RuGa/AlAs(001) by DFT-r2SCAN => interface energy 0.86 J/m²